When NbWMo2 (space group Cmm2) is calculated with PBEsol, the density of states within about 0.2 eV of the Fermi level is 0.479 states/eV per atom and the mean Fermi velocity is 6.906 10⁵ m/s.